DFT results

Formula; Symmetry; Case; Theory; Cell volume per atom [Å3/atom]
HfZrN2; P4/mmm; -0.5% uniaxial strain along [110]; BLYP; 12.4
CdPO3; R3; -1.2% [0001] uniaxial strain; SevenNet-l3i5 (machine-learned potential); 17.6